Computed values

| Crystal | Symmetry | System | Method | Remark | Result |
|---|---|---|---|---|---|
| aqueous cleavage of the Ga-O bond of Ga(OH)2(H2O)-OZn(OH)(H2O)2 (a cluster model of an oxide of In, Ga, Zn or Sn, such as IGZO or ITO) by HF with H3O⁺ | - | via initial addition of the incoming ligand to the metal, 1 M etchant as a preformed complex, 3 added explicit waters | ωB97M-V/SMD//B3LYP-D4 | this method missed its lab check; includes the metal's uptake of water; the metal may hold too few waters; forms with a further bridge, which can be much lower, were left out | Gibbs energy of the reactant complex relative to the separated reactants (25 °C) -75.1 kJ/mol; Gibbs energy of the first transition state relative to the separated reactants (Ga-F forms, 25 °C) -44.2 kJ/mol; Gibbs energy of the intermediate relative to the separated reactants (with the bond whole and a new group other than water on the metal, 25 °C) -105.1 kJ/mol; Gibbs energy of the second transition state relative to the separated reactants (Ga-O breaks and H transfer, 25 °C) -36.5 kJ/mol; Gibbs energy of the product complex relative to the separated reactants (25 °C) -86.0 kJ/mol |
| hydrolytic cleavage of the gallium–arsenic bond of the GaAs model compound GaCl2(H2O)-AsH2 by H2O in an aqueous medium | - | 3 extra explicit H2O, pure water, hydrolysis reaction | ωB97M-V/C-PCM//B3LYP-D4 | this method missed its lab check; the metal has fewer neighbors than in many solids, so may react far more easily than its film; the metal may hold too few waters; ωB97M-V's barriers on metals are below measured ones | Gibbs energy barrier at 25 °C (largest rise from the reactants or any minimum reached first) 78.1 kJ/mol; log10 of the Eyring rate per bond in s⁻¹ (25 °C, in pure water) -0.9 |
| a Ge dangling bond (backed by three Ge) near the interface of GeO2 on Ge(001) | - | 1.5 Å into the Ge from interface 2, total charge 0, reaction: Ge• + HF → Ge-F + H | r2SCAN | one path at one site in one model; the released atom ends up bonded, not free; more than one step, with one saddle converged; not checked against measurements | reverse barrier 0.60 eV |
| clean Mo(110) surface | - | surface Mo atom (bonded to 10 Mo, and to Cl of the adsorbate; level with the adsorbate-free surface's top heavy atom; one of 8 alike) beside reacted MoOCl4 (split into ClMoO (on Mo) and 3 × Cl (on Mo)), areal coverage of 0.89 per square nanometer | r2SCAN+rVV10 | other products may be lower | shortest bond length Mo-Mo 2.63 Å; longest bond length Mo-Mo 3.20 Å; bond length Mo-Cl (to the adsorbate) 2.51 Å |
| alpha-Ga2O3 | R-3c | N interstitial (N_i) | r2SCAN with HSE06 band edges | a lower state may be missing; an unsure finite-size correction | zero phonon line (hole capture at charge +2) 2.35 eV; relaxation energy (hole capture at charge +2) 1.88 eV |
| amorphous Si3N4 with 4.3 NH2 and 4.3 NH per nm², carrying the product of Ru(dmbd)(CO)3 → Ru(dmbd)(CO)2* + CO | - | H2 adsorbed, 1.16 nm² supercell, gas pressure 10 Pa | transition-state theory on rev-vdW-DF2//r2SCAN+rVV10 | not checked against measurements; one patch of a glass that a learned potential made; the slab has a lower form | log10 of the equilibrium fractional coverage by the intact molecule, ignoring reactions (250 °C) -8.0 |
| one Zn atom on free-standing monolayer 1H-WS2 with two S vacancies, one in each face and as close as they can be | - | at the transition state for passing through | r2SCAN+rVV10 | - | distance from the sheet's mid-plane 0.00 Å; Bader charge of Zn -0.01 e; Hirshfeld moment of Zn 0.00 μB; net spin moment 0 μB; shortest Zn-W distance 2.37 Å; deformation energy of the sheet 5.54 eV |
| reaction AlH(hfac)* → Al(hfac)* + H* on Ru(0001) | - | hfac: hexafluoroacetylacetonate | harmonic transition-state theory on optB88-vdW//rev-vdW-DF2 | the same calculation in rev-vdW-DF2 missed its lab check on barriers | log10 of the forward rate constant in s⁻¹ (200 °C) 12.5; log10 of the forward rate constant in s⁻¹ (300 °C) 12.6; log10 of the forward rate constant in s⁻¹ (400 °C) 12.7; log10 of the backward rate constant in s⁻¹ (300 °C, per site at unit coverages) 10.8 |
| a-In–Ga–Zn–O with cation ratio In:Ga:Zn = 2:1:3 | - | O vacancy holding one H (charge 0; as H on metal; the missing O was bonded to 2 In and 1 Zn; nearest metals Zn at 1.8 Å, In at 2.1 Å, In at 2.3 Å, In at 3.4 Å and Zn at 3.4 Å) | LAK on r2SCAN geometries | not checked against measurements; a learned potential made the glass; it may ionize in a larger cell; this form is never the stable one in HSE06 | standard deviation of the whole ESR pattern from In, Ga and H hyperfine splittings 239.5 mT; standard deviation of the whole ESR pattern from In, Ga and H hyperfine splittings (without the nucleus that adds most) 169.1 mT; participation ratio of the spin (as a share of a cell of about 160 atoms) 0.065 |
| InGaZnO4 | P2/m | Li on the Zn site neighboring a vacant O site (Li_Zn–Va_O), Ga and Zn ordered in rows, charge 0, spin 1/2, on the O site with 3 In and 1 Zn at a mean 2.12 Å, about Cs symmetry, nucleus: O with 1 Ga at 1.98 Å and 3 In at 2.19 to 2.23 Å, 2.19 Å from the atom with the most spin, mean of 2 alike | HSE06 | this charge is never the stable one | isotropic ¹⁷O hyperfine coupling a -79.8 MHz; axial ¹⁷O hyperfine coupling b (A∥ = a + 2b) -9.81 MHz; quadrupole coupling eQVzz/h of ¹⁷O -1.71 MHz; field-gradient asymmetry η 0.43; net spin on the atom (in its Voronoi cell) 0.067 electrons; net s spin on the atom (in its PAW sphere) 0.009 electrons |
| the intermediate in the aqueous cleavage of the Ga-P bond of Ga(OH)2(H2O)-PH2 (a cluster model of GaP) by OH⁻ | - | 3 further explicit waters, etchant at 1 mol/L, hydrolysis; at this point: with the bond broken and no new group other than water on the metal | ωB97M-V/SMD//B3LYP-D4 | - | intrinsic atomic orbital charge on the central Ga 1.37 e; intrinsic atomic orbital charge on the leaving P -0.65 e |
| dried amorphous SiO2, with strained, exposed Si and 1.4 free OH per nm² | - | C atom (in C4F6; bonded to 2 C and F) of reacted hexafluorobutadiene (inserted into a surface Si-O bond), coverage 0.69 per nm² | PBEsol ΔSCF on r2SCAN+rVV10 geometries | its lab check passed, but had no case like this; one small patch, and a learned potential made the glass; the surface is metastable, as it has a lower form; other products may be lower | core-level C 1s binding energy (from the vacuum level of the adsorbate-free surface, calibrated to one measured line) 293.31 eV |
| HfO2/SiO2/(110) Si heterostructure | - | mean line of the regular Si atoms inside the Si in a stack | r2SCAN ΔSCF on HSE06 geometries | one small model of the interface | core-level Si 2p binding energy (from the valence band maximum of Si, calibrated to one measured line) 99.26 eV |
| anatase TiO2 | I41/amd | vacant Ti site (Va_Ti), charge -3, spin 1/2, about C2v symmetry, nucleus: Ti with 6 O at 1.80 to 2.16 Å, 1.98 Å from the atom with the most spin, mean of 2 alike | PBEsol on HSE06 geometries | this charge is never the stable one | isotropic ⁴⁷Ti hyperfine coupling a 3.43 MHz; axial ⁴⁷Ti hyperfine coupling b (A∥ = a + 2b) -0.13 MHz; quadrupole coupling eQVzz/h of ⁴⁷Ti -16.5 MHz; net spin on the atom (in its Voronoi cell) -0.028 electrons |
| hydrogenated amorphous silicon carbide (SiC:H) with 42% H (modelled as Si40C44H60) | - | reaction Si-CH3 + H2 → Si-H + CH4 of one molecule with one Si-CH3 bond, at one 1.86 Å bond picked as typical, with the attacked Si bonded to 4 C, and the leaving C to 3 H and 1 Si at angles of 107°, 113° and 114° to the bond, in the product | r2SCAN+rVV10 | the glass is a bond-switching model | Bader charge of the attacked Si 2.70 e; Bader charge of the molecule's attacking H -0.65 e |
| aqueous germanium–hydrogen bond oxidation in the Ge(SiH3)(OH)2–H cluster model of SiGe with HO2⁻ as the oxidizing agent | - | extra explicit H2O: 3, etchant: 1 mol/L, mechanism: one-step oxidation | ωB97M-V/SMD//B3LYP-D4 | this method missed its lab check; the change with temperature is unreliable; probably too high, as this functional overestimates saddles with a long O-O bond; ωB97M-V's barriers for Ge and SiGe are far above those from measured etch rates | Gibbs energy barrier at 80 °C (largest rise from the reactants or any minimum reached first) 110.9 kJ/mol; log10 of the Eyring rate per bond in s⁻¹ (80 °C, 1 mol/L of etchant) -3.5 |
| monoclinic HfO2 | P21/c | Zr on the Hf site neighboring a vacant O site (Zr_Hf–Va_O), O site, CN = 4 (Hf), d_avg = 2.20 Å, M = 1 μB (q = +1), 0 μB (q = 0), metastable at q = +1 | DD-r2SCAN | the host also self-traps holes; such values missed their lab check | emission width at 0 K (hole capture at charge 0) 0.49 eV |
| diamond cubic Si | Fd-3m | interstitial Mo, net spin 1 μB at charge +1 and 0 μB at charge 0 | HSE06 | - | mass-weighted displacement ΔQ between the charge states (+1/0) 1.02 amu^½ Å; largest displacement of an atom between the charge states (+1/0) 0.07 Å |
| the reaction CH3C(CH)OH* → CH3C(CH)O* + H* on Ir(111) | - | - | harmonic transition-state theory on rev-vdW-DF2 | this method missed its lab check on barriers | log10 of the forward rate constant in s⁻¹ (200 °C) 10.5; log10 of the forward rate constant in s⁻¹ (300 °C) 11.2; log10 of the forward rate constant in s⁻¹ (400 °C) 11.6; log10 of the backward rate constant in s⁻¹ (300 °C, per site at unit coverages) 5.0 |
| Pd in place of one Al atom 2.5 Å below the Al/Sc-terminated Al3Sc(111) surface | - | - | RPBE on rescaled rev-vdW-DF2 geometries | the same calculation in rev-vdW-DF2 missed its lab check on pure metals | substitution energy (Pd taken from solid Pd, Al returned to solid Al) -0.74 eV; segregation energy (from the like site 4.9 Å deep, negative if this site is favored) 0.18 eV |
| substitutional V on the W site in freestanding monolayer 2H-WSe2 | - | - | HSE06 | such values missed their lab check | transition level above valence band (+1/0) -0.15 eV; transition level below conduction band (+1/0) 2.22 eV; transition level relative to the vacuum level (+1/0) -5.62 eV; transition level above valence band (0/-1) 0.64 eV; transition level below conduction band (0/-1) 1.43 eV; transition level relative to the vacuum level (0/-1) -4.83 eV |
| K interstitial in hydrogenated amorphous silicon carbonitride (a-SiCN:H, 39 at.% H) | - | q = +1 e, averaged over the simulation cells | HSE06 on r2SCAN geometries | not checked against measurements; the glass is a bond-switching model | barrier to migrate 10 Å from its lowest site 0.79 eV |
| O–W pair (neutral atoms, isolated) | - | lowest electronic state found, relative to the separated-atom limit | scalar-relativistic CCSD(T) | not checked against measurements; lacks spin-orbit coupling, which matters here | interaction energy (1.4 Å apart) -3.940 eV; interaction energy (1.5 Å apart) -6.276 eV |
| gaseous GeMe3(SiH3) | - | name: trimethyl(silyl)germane | binary-encounter-Bethe (BEB) theory on Hartree-Fock orbitals with an ωB97M-V threshold | not checked against measurements | total electron-impact ionization cross section at 70 eV 16.7 Å²; total electron-impact ionization cross section at 100 eV 15.8 Å²; total electron-impact ionization cross section at 200 eV 12.0 Å²; total electron-impact ionization cross section at 500 eV 6.82 Å²; total electron-impact ionization cross section at 1000 eV 4.08 Å² |